First-principles data

- Ca₃STe₂(112̄0) (No. 164), 8.6 Å film: BLYP calculated smallest direct gap 2.010 eV
- lithium hexafluorotantalate (No. 148), point defect Zn_Li, 1 in 4: AM05 net spin moment of the cell 1 μB, largest spin moment on one atom 0.259 μB
- CdTe (Pnma): HSE06 hybrid DFT calculated smallest direct gap 1.698 eV; vs observed: CdTe (F-43m): band gap 1.49 eV (300 K)
- yttrium orthoaluminate (No. 167), neutral point defect Al_Y, 40-atom cell, from the pure elements: DFT-LDA (remark: doubtful: it includes the strain energy of another functional's geometry) formation energy 3.73 eV
- BiNiF6 (R-3), Zn substituting for Ni, 1 in 4: HSEsol (remark: doubtful) net spin moment of the cell 2 μB
- CdSiO3 (R-3): SCAN (remark: doubtful: it includes the strain energy of another functional's geometry) formation energy -2.26 eV per atom; vs observed: CdSiO3 (monoclinic, P21/c): formation enthalpy -1189 kJ/mol, or -2.465 eV/atom (298 K)
- In₃Al₃PAs₅ (No. 146), neutral point defect P_Al (site 2 of 3), 24-atom cell, from the pure elements: HSE06 hybrid DFT (remark: doubtful: it includes the strain energy of another functional's geometry) formation energy 3.03 eV
- NiCuSb₂(112̄0) (No. 164), 14.2 Å film: r2SCAN meta-GGA mean distance to the nearest neighbour 2.538 Å, distance between the film's outermost nuclei 12.24 Å, shortest distance between two atoms 2.476 Å
- Ta₈CaPd₇ (No. 8), middle pair: HSE06 hybrid DFT (remark: doubtful: it includes the strain energy of another functional's geometry) interaction energy of the pair (negative for attraction) -0.422 eV
- TiV2MoO10 (P4), neutral V vacancy, 28-atom cell: DFT (PBEsol) net spin moment of the cell 1 μB
- Sr₂Rh₄NiSb₃ (No. 115): r²SCAN+rVV10 density of states within about 0.4 eV of the Fermi level 0.709 states/eV per atom, spin polarisation near the Fermi level -14.03 %, largest spin moment on one atom 0.799 μB
- In3Al2P4As (C2): DFT (PBEsol) hole mass (harmonic mean over directions) 0.212 m_e, shear modulus (Hill average) 36.11 GPa, Young's modulus (Hill average) 92.80 GPa, Poisson's ratio (Hill average) 0.285, Vickers hardness (empirical estimate) 5.453 GPa
- MgZn2Te3 (Cmc21), neutral Te vacancy (site 3 of 3), 24-atom cell: DD-r²SCANH calculated widest gap near the Fermi level 2.044 eV, calculated gap between filled and empty levels 2.044 eV
- Ag4Zn3 (I4/mmm): HISS calculated band gap 0.00 eV
- ZrSnS₂Se₂ (No. 12), point defect Pt_Sn, 1 in 6: PET-OMAD-S+D3(BJ) (machine-learned potential) substitution energy 0.30 eV
- WC-type molybdenum monocarbide, substitutional vanadium on the molybdenum site, 1 in 18: PET-OMat-S (machine-learned potential) substitution energy -0.12 eV
- L12 TiPt₃, point defect Y_Pt, 1 in 24: DFT (PBEsol) substitution energy 1.27 eV
- YPt5AlGa (Fmm2): SOGGA11 density of states within about 0.4 eV of the Fermi level 0.239 states/eV per atom
- Mg5Ag5Zn2 (C2/m): SG4 density of states within about 0.4 eV of the Fermi level 0.292 states/eV per atom
- Au3Ag2Zn2 (C2/m), (001) surface, 6.3 Å film: r2SCAN meta-GGA calculated band gap 0.00 eV
- Sc₄Co₃Ga (No. 123), point defect Zn_Ga, 1 in 4: DFT (PBEsol) (remark: doubtful) net spin moment of the cell 2.529 μB
- MgCu₂SbS₄ (No. 121), neutral point defect Sb_Mg, 32-atom cell: v2-sregTM density of states within about 0.4 eV of the Fermi level 0.325 states/eV per atom
- β-tungsten monoboride (No. 63), point defect Zr_W, 1 in 14: r2SCAN meta-GGA lattice constant a 3.186 Å, lattice constant b 8.508 Å, lattice constant c 3.099 Å, mean distance from the doped site to its 7 nearest neighbours 2.413 Å, change in volume per atom 1.535 %
- Sr2AuCu (P21/m): r2SCAN meta-GGA formation energy -0.44 eV per atom
- Pd3NiGa4 (R3), Au substituting for Ni, 1 in 4: DFT (PBEsol) density of states within about 0.4 eV of the Fermi level 0.261 states/eV per atom
- Mg₂In₇ (No. 162): r²SCAN+SOC formation energy -0.05 eV per atom
- Pd2NiTe2 (Ibam), (010) surface, 11.3 Å film: HISS (remark: doubtful: it includes the strain energy of another functional's geometry) surface energy 0.18 J/m²
- Mo₁₂PtSi₃ (No. 47), neutral point defect V_Mo (site 5 of 5), 32-atom cell, from the pure elements: r2SCAN meta-GGA formation energy 2.68 eV
- ordered PbSe₀.₅Te₀.₅(001) (No. 141), 9.4 Å film: HSE06 hybrid DFT electron affinity 3.88 eV
- chalcopyrite GaAlAs2 (I-42d): DFT (PBEsol) formation energy -0.37 eV per atom
- MgVO3 (Cmcm), Sb substituting for V, 1 in 6: DFT (PBEsol) substitution energy 4.56 eV
- Mg₃YSc₃, (0001) film, about 13 Å thick (on the ordered crystal's own axes), with Cd for the outermost Mg: r2SCAN meta-GGA density of states within about 0.2 eV of the Fermi level 1.431 states/eV per atom